First-principles data

Crystal & Symmetry & System & Functional & Remark & Result \\
\hline
BaRh$_2$Si$_2$ & P2$_1$/c & (001) surface plane, top layer a half-occupied layer of Ba, then Rh, Si, Rh, Si, Si, Rh, Si, Rh, 2 Ba and Rh & r2SCAN & - & γ$_{surf}$ 1.2 J/m^2 \\
Hg$_{0.933}$Ti$_{0.067}$Se & F$\bar{4}$3m & random substitutional alloy & r²SCAN+rVV10 & - & mean first-shell distance R for Hg–Se pairs 2.67 Å; mean first-shell distance R for Ti–Se pairs 2.52 Å \\
CaFe$_5$O$_7$ & Cmcm & (001) surface plane, top layer O, then Fe and, on the other side, top layer Fe, then O & r²SCAN+U & - & avg. surface energy γ$_s$ 1.22 J/m^2; onset of empty surface states below the bulk CB edge 0.17 eV; directionally averaged mean tensile surface stress f -0.9 N/m \\
CdZn$_4$Se$_5$ & I$\bar{4}$m2 & (1110) surface plane, top layer CdZn$_4$Se$_5$, then CdZn$_4$Se$_5$, from the bulk band edges & HSE06 & - & electron affinity 4.1 eV \\
wurtzite AlAs & P63mc & Ti on Al's site & HSE06 & - & E(+/0) - E$_{VBM}$ 0.56 eV; E$_{CBM}$ - E(+/0) 1.84 eV; E(0/−) - E$_{VBM}$ 1.64 eV; E$_{CBM}$ - E(0/−) 0.75 eV \\
beta-Si$_3$N$_4$ & - & Ge-on-Si substitution adjacent to a Si-on-N antisite defect & HSE06 & Ge_Si–Si_N(+1) can rearrange into a lower defect; the host may rearrange around Ge_Si–Si_N(+1); Ge_Si–Si_N can rearrange into a lower defect & defect magnetic moment μ in the q = +1 state 0 μB \\
CuZnTi(PO$_4$)$_3$ & R3c & neutral O vacancy defect, 18b position, fractional coordinates (0.13, 0.47, 0.12), oxygen-rich conditions & r2SCAN & - & formation energy 1.1 eV \\
Y$_4$Zr$_3$O$_{12}$ & P$\bar{1}$ & - & r²SCAN with HSE06 band edges & - & p-type doping limit above the VBM 1.79 eV; n-type doping limit (E$_{CBM}$ − E$_F$) 1.00 eV \\
TiRuGe & Ima2 & (110) surface plane, top layer Ti, then RuGe & r2SCAN & - & workfunction 3.8 eV \\
AgTaO$_3$ & R$\bar{3}$c & Ta vacancy defect, chemical potential limit: equilibrium with host decomposition phases & r²SCAN with HSE06 band edges & further charges may be stable & midgap formation energy 2.29 eV \\
AgIn0.5Rh0.5O2 & R-3m & random alloy & HSE06 & - & calculated fundamental gap including spin–orbit effects 2.02 eV; calculated bandgap bowing coefficient b 1.30 eV \\
Sr$_3$V$_2$H$_2$O$_5$ & Immm & (101) surface plane, top layer a half-occupied layer of Sr, then H, Sr and O & r2SCAN & - & magnetic moment within the atomic spheres of the uppermost V atoms 1.22 μB \\
Ba$_2$La$_2$NiTe$_2$O$_{12}$ & R$\bar{3}$ & (0001) surface plane, top layer Ba, then 3 O & r²SCAN+U & - & scalar surface stress ½ Tr f (positive if tensile) 0.1 N/m \\
InGaZnO4 & P2/m & Hf on In's site next to a vacancy of Zn, an ordered alloy & PBE0 & - & metastable E(0/−) - E$_{VBM}$ 1.25 eV \\
AgAlTeSe & Cc & (110) surface, ending in Te over Al, from the bulk band edges & HSE06 & - & electron affinity 3.9 eV \\
CrB-type NiB & - & single aluminum impurity atom & r2SCAN & it replaces Ni; with a chemical potential of -0.49 eV for the replaced atom & heat of solution with respect to the pure elemental solute 0.91 eV \\
YAl3N4 & Cm & interstitial Ni & DD-RSH-CAM & further charges may be stable & zero-phonon line for hole capture in charge state +1 2.35 eV \\
Ir3Si5 & P21/c & Ga on Si's site, site 4e at 0.45 0.22 0.31, in the growth that favours it most & r²SCAN with HSE06 band edges & - & midgap formation energy -0.16 eV \\
Sr$_3$Cu$_2$O$_5$ & Immm & (001) surface plane, top layer O, then Sr, from the bulk band edges & r2SCAN & - & E$_{vac}$ − E$_{VBM}$ 2.9 eV \\
PdGeO$_4$ & C2/m & native Ge interstitial & r²SCAN+rVV10 with HSE06 band edges & further charges may be stable & N$_{unpaired}$ (q = +4) 0.00; N$_{unpaired}$ (q = +3) 1 \\
monoclinic HfO2 & P21/c & Ti on Hf's site next to interstitial Li & PBE0 & - & E(2+/+) - E$_{VBM}$ 0.63 eV; E(+/0) - E$_{VBM}$ 3.73 eV; E(0/−) - E$_{VBM}$ 5.29 eV \\
Cu3As0.625Sb0.375Se4 & I-42m & random alloy & r2SCAN & - & mean first-shell distance R for As–Se pairs 2.47 Å; mean first-shell distance R for Sb–Se pairs 2.59 Å \\
BaCaPdGa & R3m & - & r²SCAN+rVV10 & - & area-normalized exfoliation energy 35.2 meV/Å^2; exfoliation energy 150 meV atom⁻¹; exfoliation energy relative to a lower-energy bulk stacking 36.4 meV/Å^2; monolayer density of states at the Fermi level 0.77 per eV per atom; vacuum potential jump across the isolated layer 0.28 eV \\
baddeleyite (ZrO$_2$) & - & Ga-on-Zr substitution adjacent to a Ge-on-Zr substitution & r2SCAN & the host may rearrange around Ga_Zr–Ge_Zr(+1) & binding energy (> 0 is attractive) for (Ga$_{\mathrm{Zr}}$-Ge$_{\mathrm{Zr}}$)$^{•}$ formed from Ga$_{\mathrm{Zr}}^{×}$ + Ge$_{\mathrm{Zr}}^{•}$ 0.45 eV \\